Computed values

DFT (r2SCAN) run on an O vacancy holding one H in amorphous InGaZnO4 of low density (5.24 g/cm³), charge +1, with H bonded to Zn at 1.79 Å, In at 1.94 Å, and 2.73 Å from the nearest O (remark: a learned potential made the glass; this method's wavenumbers just missed their lab check) finished: highest hydrogen mode frequency, harmonic = 1248 1/cm, net Bader charge of H = -0.43 e
DFT (r2SCAN) run on one H sitting in an O vacancy of amorphous Ga-Zn oxide having Ga:Zn = 5:1, defect charge +1, H bridging two Ga at 1.58 and 1.76 Å, H to nearest O 2.29 Å (remark: a learned potential made the glass; this method's wavenumbers just missed their lab check) finished: highest hydrogen mode frequency, harmonic = 2055 1/cm, net Bader charge of H = -0.48 e
DFT (r2SCAN) run on an O vacancy holding one H in amorphous In-Zn oxide (In:Zn = 1:2), charge +1, with H bonded to In at 1.86 Å, In at 1.99 Å, and 2.67 Å from the nearest O (remark: a learned potential made the glass; this method's wavenumbers just missed their lab check) finished: highest hydrogen mode frequency, harmonic = 1477 1/cm, net Bader charge of H = -0.47 e
DFT (r2SCAN) run on H_i in a-Ga2O3, charge state -1, H bonded to Ga (1.53 Å), closest O 2.23 Å away from H (remark: a learned potential made the glass; this method's wavenumbers just missed their lab check) finished: highest hydrogen mode frequency, harmonic = 2111 1/cm, net Bader charge of H = -0.41 e
DFT (r2SCAN) run on interstitial H in non-crystalline Ga-Zn oxide of metal ratio Ga:Zn = 1:5, defect charge -1, H bridging two Zn at 1.64 and 1.72 Å, H to nearest O 2.30 Å (remark: a learned potential made the glass; this method's wavenumbers just missed their lab check) finished: highest hydrogen mode frequency, harmonic = 1487 1/cm, net Bader charge of H = -0.37 e
DFT (r2SCAN) run on interstitial H in non-crystalline In-Zn oxide of metal ratio In:Zn = 1:5, total charge -1, H lying 2.40 Å from the closest O and forming bonds of 1.58, 1.81 and 2.16 Å to Zn (remark: a learned potential made the glass; this method's wavenumbers just missed their lab check) finished: highest hydrogen mode frequency, harmonic = 1651 1/cm, net Bader charge of H = -0.41 e
DFT (r2SCAN) run on interstitial H in amorphous In-Ga-Zn oxide (In:Ga:Zn = 4:1:1), charge -1, with H bonded to Zn at 1.61 Å, In at 1.82 Å, and 2.24 Å from the nearest O (remark: a learned potential made the glass; this method's wavenumbers just missed their lab check) finished: highest hydrogen mode frequency, harmonic = 1702 1/cm, net Bader charge of H = -0.36 e
DFT (r2SCAN) run on H interstitial in amorphous In-Ga-Zn-O (In:Ga:Zn = 4:2:3), q = -1, H bound to In (1.88 Å), Ga (1.97 Å) and Ga (2.06 Å), with its nearest O at 2.43 Å (remark: a learned potential made the glass; this method's wavenumbers just missed their lab check) finished: highest hydrogen mode frequency, harmonic = 1307 1/cm, net Bader charge of H = -0.48 e
DFT (r2SCAN) run on one H sitting in an O vacancy of amorphous In-Ga oxide having In:Ga = 1:5, defect charge -1, H bridging two Ga at 1.68 and 1.71 Å, H to nearest O 2.50 Å (remark: a learned potential made the glass; this method's wavenumbers just missed their lab check) finished: highest hydrogen mode frequency, harmonic = 1686 1/cm, net Bader charge of H = -0.48 e
DFT (r2SCAN) run on interstitial H in non-crystalline In-Zn oxide of metal ratio In:Zn = 1:3, defect charge -1, H bridging Zn and In at 1.61 and 1.87 Å respectively, H to nearest O 2.42 Å (remark: a learned potential made the glass; this method's wavenumbers just missed their lab check) finished: highest hydrogen mode frequency, harmonic = 1642 1/cm, net Bader charge of H = -0.40 e
DFT (r2SCAN) run on an O vacancy holding one H in amorphous In-Ga-Zn oxide (In:Ga:Zn = 5:1:3), charge -1, with H bonded to In at 1.74 Å, Zn at 1.98 Å, In at 2.34 Å, and 2.44 Å from the nearest O (remark: a learned potential made the glass; this method's wavenumbers just missed their lab check) finished: highest hydrogen mode frequency, harmonic = 1702 1/cm, net Bader charge of H = -0.41 e
DFT (r2SCAN) run on interstitial H in amorphous In-Ga oxide (In:Ga = 1:1), charge -1, with H bonded to Ga at 1.60 Å, In at 1.92 Å, and 2.37 Å from the nearest O (remark: a learned potential made the glass; this method's wavenumbers just missed their lab check) finished: highest hydrogen mode frequency, harmonic = 2008 1/cm, net Bader charge of H = -0.49 e
DFT (r2SCAN) run on interstitial H in amorphous In-Ga-Zn oxide (In:Ga:Zn = 2:1:1), charge -1, with H bonded to Zn at 1.59 Å, Zn at 1.76 Å, and 2.56 Å from the nearest O (remark: a learned potential made the glass; this method's wavenumbers just missed their lab check) finished: highest hydrogen mode frequency, harmonic = 1767 1/cm, net Bader charge of H = -0.42 e
DFT (r2SCAN) run on single hydrogen atom at an oxygen vacancy site in amorphous In-Ga-Zn oxide, cation ratio In:Ga:Zn = 1:2:1, defect charge +1, H bridging Ga and Zn at 1.60 and 1.99 Å respectively, H to nearest O 2.63 Å (remark: a learned potential made the glass; this method's wavenumbers just missed their lab check) finished: highest hydrogen mode frequency, harmonic = 1695 1/cm, net Bader charge of H = -0.41 e
DFT (r2SCAN) run on interstitial H in amorphous In-Ga-Zn oxide (In:Ga:Zn = 2:1:2), charge -1, with H bonded to Ga at 1.74 Å, Ga at 1.76 Å, and 2.35 Å from the nearest O (remark: a learned potential made the glass; this method's wavenumbers just missed their lab check) finished: highest hydrogen mode frequency, harmonic = 1433 1/cm, net Bader charge of H = -0.48 e
DFT (r2SCAN) run on H interstitial in amorphous In-Ga-Zn-O (In:Ga:Zn = 1:3:6), defect charge -1, H bridging Ga and Zn at 1.71 and 1.77 Å respectively, H to nearest O 2.35 Å (remark: a learned potential made the glass; this method's wavenumbers just missed their lab check) finished: highest hydrogen mode frequency, harmonic = 1568 1/cm, net Bader charge of H = -0.50 e
DFT (r2SCAN) run on one H sitting in an O vacancy of amorphous Ga-Zn oxide having Ga:Zn = 1:2, defect charge +1, H bridging Ga and Zn at 1.67 and 1.97 Å respectively, H to nearest O 2.65 Å (remark: a learned potential made the glass; this method's wavenumbers just missed their lab check) finished: highest hydrogen mode frequency, harmonic = 1420 1/cm, net Bader charge of H = -0.47 e
DFT (r2SCAN) run on one H sitting in an O vacancy of amorphous In-Si oxide having In:Si = 5:1, charge state +1, H bonded to In (1.77 Å), closest O 2.61 Å away from H (remark: a learned potential made the glass; this method's wavenumbers just missed their lab check) finished: highest hydrogen mode frequency, harmonic = 1656 1/cm, net Bader charge of H = -0.43 e
DFT (r2SCAN) run on single hydrogen atom at an oxygen vacancy site in amorphous In-Ga-Zn oxide, cation ratio In:Ga:Zn = 1:3:2, q = +1, H bound to Ga (1.80 Å), In (2.04 Å) and In (2.25 Å), with its nearest O at 2.38 Å (remark: a learned potential made the glass; this method's wavenumbers just missed their lab check) finished: highest hydrogen mode frequency, harmonic = 1213 1/cm, net Bader charge of H = -0.49 e
DFT (r2SCAN) run on single hydrogen atom at an oxygen vacancy site in amorphous In-Ga-Zn oxide, cation ratio In:Ga:Zn = 2:1:3, defect charge -1, H bridging Zn and In at 1.54 and 2.20 Å respectively, H to nearest O 2.34 Å (remark: a learned potential made the glass; this method's wavenumbers just missed their lab check) finished: highest hydrogen mode frequency, harmonic = 1831 1/cm, net Bader charge of H = -0.41 e
DFT (r2SCAN) run on interstitial H in amorphous In-Ga oxide (In:Ga = 2:1), charge -1, with H bonded to Ga at 1.81 Å, In at 1.83 Å, and 2.46 Å from the nearest O (remark: a learned potential made the glass; this method's wavenumbers just missed their lab check) finished: highest hydrogen mode frequency, harmonic = 1630 1/cm, net Bader charge of H = -0.47 e
DFT (r2SCAN) run on one H sitting in an O vacancy of amorphous In-Zn oxide having In:Zn = 5:1, defect charge +1, H bridging two In at 1.83 and 2.20 Å, H to nearest O 2.75 Å (remark: a learned potential made the glass; this method's wavenumbers just missed their lab check) finished: highest hydrogen mode frequency, harmonic = 1363 1/cm, net Bader charge of H = -0.45 e
DFT (r2SCAN) run on single hydrogen atom at an oxygen vacancy site in amorphous In-Ga-Zn oxide, cation ratio In:Ga:Zn = 1:1:4, defect charge +1, H bridging two Zn at 1.70 and 1.79 Å, H to nearest O 2.73 Å (remark: a learned potential made the glass; this method's wavenumbers just missed their lab check) finished: highest hydrogen mode frequency, harmonic = 1295 1/cm, net Bader charge of H = -0.45 e
DFT (r2SCAN) run on H interstitial in amorphous In-Ga-Zn-O (In:Ga:Zn = 1:4:1), defect charge -1, H bridging Zn and In at 1.78 and 1.87 Å respectively, H to nearest O 2.52 Å (remark: a learned potential made the glass; this method's wavenumbers just missed their lab check) finished: highest hydrogen mode frequency, harmonic = 1387 1/cm, net Bader charge of H = -0.44 e
DFT (r2SCAN) run on H interstitial in amorphous In-Ga-Zn-O (In:Ga:Zn = 3:1:2), defect charge -1, H bridging Ga and Zn at 1.56 and 2.13 Å respectively, H to nearest O 2.59 Å (remark: a learned potential made the glass; this method's wavenumbers just missed their lab check) finished: highest hydrogen mode frequency, harmonic = 1897 1/cm, net Bader charge of H = -0.39 e
DFT (r2SCAN) run on an O vacancy holding one H in amorphous In-W oxide (In:W = 14:1), charge +1, with H bonded to In at 1.82 Å, In at 1.84 Å, In at 2.41 Å, and 2.41 Å from the nearest O (remark: a learned potential made the glass; this method's wavenumbers just missed their lab check) finished: highest hydrogen mode frequency, harmonic = 1789 1/cm, net Bader charge of H = -0.44 e
DFT (r2SCAN) run on H_i in a-In2O3, defect charge -1, H bridging two In at 1.94 and 2.08 Å, H to nearest O 2.66 Å (remark: a learned potential made the glass; this method's wavenumbers just missed their lab check) finished: highest hydrogen mode frequency, harmonic = 1238 1/cm, net Bader charge of H = -0.47 e
DFT (r2SCAN) run on single hydrogen atom at an oxygen vacancy site in amorphous In-Ga-Zn oxide, cation ratio In:Ga:Zn = 2:3:1, charge state -1, H bonded to Ga (1.53 Å), closest O 2.26 Å away from H (remark: a learned potential made the glass; this method's wavenumbers just missed their lab check) finished: highest hydrogen mode frequency, harmonic = 2076 1/cm, net Bader charge of H = -0.41 e
DFT (r2SCAN) run on single hydrogen atom at an oxygen vacancy site in amorphous In-Ga-Zn oxide, cation ratio In:Ga:Zn = 3:1:1, q = -1, H bound to Zn (1.64 Å), In (2.22 Å) and In (2.25 Å), with its nearest O at 2.40 Å (remark: a learned potential made the glass; this method's wavenumbers just missed their lab check) finished: highest hydrogen mode frequency, harmonic = 1484 1/cm, net Bader charge of H = -0.47 e
DFT (r2SCAN) run on interstitial H in non-crystalline Ga-Zn oxide of metal ratio Ga:Zn = 2:1, defect charge -1, H bridging Ga and Zn at 1.63 and 1.79 Å respectively, H to nearest O 2.61 Å (remark: a learned potential made the glass; this method's wavenumbers just missed their lab check) finished: highest hydrogen mode frequency, harmonic = 1704 1/cm, net Bader charge of H = -0.45 e